transition-state theory on rev-vdW-DF2//r2SCAN+rVV10 (no better than guessing on published processes) gives the initial uptake of HfCl4 after the inhibitor butylphosphonic acid (100 Pa; a full layer wherever it stays) on TiN(111) with a full O layer on the sites of the next N layer and one third of the O terminated by H, versus amorphous SiO2 (4.1 OH/nm²) (precursor gas at 10 Pa) (remark: this method missed its lab check on sticking probabilities; first steps on ideal surfaces, not a film's selectivity; one patch of a glass that a learned potential made; the slab has a lower form; this approach missed its lab check on selectivity; uptake on SiO2 may be too high; uptake on oxidised TiN is rough) a log10 of the uptake rate on oxidised TiN over that on SiO2 (150 °C) of 0.0, a log10 of the uptake rate on oxidised TiN over that on SiO2 (250 °C) of 0.0 and a log10 of the uptake rate on oxidised TiN over that on SiO2 (350 °C) of 0.0.